First-principles data

We ran HSE06+D3(BJ) on Ag8CuSn3 (P3m1, no. 156) (at 0.5 GPa) and found that its calculated energy gap is 0.00 eV.
We ran r2SCAN+SOC on Sc6CuTeSe (P-62c, no. 190) and found that its calculated energy gap is 0.00 eV.